compound  space group  case  theory  remark  result
NaEuTl2  P4/mmm  -  GGA-PBEsol  doubtful  average Fermi velocity 4.147 10⁵ m/s; spin polarization ratio near the Fermi energy 13.76 %
InSnTe₂ (indium tin telluride)  P4/mmm  -1% isotropic strain within the (001) plane  DFT-LDA  -  average Fermi velocity 6.270 10⁵ m/s; elastic strain energy 1.923 meV atom⁻¹; ⟨σ∥⟩ (tension positive) -0.978 GPa
4H-Ag  -  strained +6.75% in shear between [11̄00] and [0001]  GGA-PBE  doubtful  average Fermi velocity 12.98 10⁵ m/s; elastic strain energy 5.604 meV atom⁻¹
MoAg intermetallic  Pm3̄m  -  PW91  doubtful  average Fermi velocity 4.139 10⁵ m/s
CdPbSb₂ (cadmium lead antimonide)  P4̄m2  external pressure of 2 GPa  AM05  -  average Fermi velocity 4.801 10⁵ m/s
FeCo₃ intermetallic  Pm3̄m  -  optB88-vdW  doubtful  average Fermi velocity 3.000 10⁵ m/s
CuGaO₂ (copper gallium oxide)  P3m1  -  PBE+D3  -  average Fermi velocity 1.337 10⁵ m/s; spin polarization ratio near the Fermi energy -31.81 %; largest atomic spin magnetic moment 0.139 Bohr magnetons
InLiO (indium lithium oxide)  P4/mmm  -  DFT-LDA  -  average Fermi velocity 6.963 10⁵ m/s